Computed values

crystal  system  method  remark  segregation energy from an interstitial site in bulk Mo (negative if bound) (most stable site) [eV]
O at the Σ9 (114)[1-10] symmetric tilt grain boundary in bcc Mo  one solute atom per 0.84 nm²  RPBE  the same calculation in r2SCAN missed its lab check  -2.20
B at the Mo(001)/TiN(001) coincidence interface  1 solute per 0.79 nm², 8:9 surface unit cell match, twist angle 45°, TiN strain -0.7% and -0.7%  DFT-r2SCAN  not checked against measurements; an idealized interface, with no sites tried inside the TiN  -2.96